Mg3WAu12 in P4/mmm; EAM (force field) (remark: without LO-TO splitting); highest Γ-point phonon frequency 305 cm-1
Ag2Sb2MnSe6 in C2/m; MACE-MPA-0 (machine-learned potential) (remark: without LO-TO splitting); highest Γ-point phonon frequency 213 cm-1
Rh3Pd5 in I-4m2; PET-OMAD-S (machine-learned potential) (remark: without LO-TO splitting); highest Γ-point phonon frequency 234 cm-1
BaNiO2 in P3121; rigid-ion Morse (force field) (remark: without LO-TO splitting); highest Γ-point phonon frequency 700 cm-1
RhAgIr6 in P4/mmm; PET-OMat-S (machine-learned potential) (remark: without LO-TO splitting); highest Γ-point phonon frequency 220 cm-1
Ni7Sb in Fm-3m; PET-OMat-S (machine-learned potential) (remark: without LO-TO splitting); highest Γ-point phonon frequency 302 cm-1
NbAg2 in Immm; HSE (remark: without LO-TO splitting); highest Γ-point phonon frequency 173 cm-1
C9H8INO2S in P-1, at 3 GPa; PET-MAD-S 1.6+D3(BJ) (machine-learned potential) (remark: without LO-TO splitting); highest Γ-point phonon frequency 3170 cm-1